Simulation summary

compound & symmetry & system & functional & remark & nearest-neighbor B-Y distance (charge state -1) [Å] & off-center displacement of B (charge state -1) [Å] & nearest-neighbor B-Y distance (charge state -2) [Å] & off-center displacement of B (charge state -2) [Å] & nearest-neighbor B-Y distance (charge state -3) [Å] & off-center displacement of B (charge state -3) [Å] \\
\hline
rhombohedral YOF & R-3m & B on O's site & HSE06 & this charge state isn't settled & 2.31 & 0.10 & 2.21 & 0.05 & 2.24 & 0.05 \\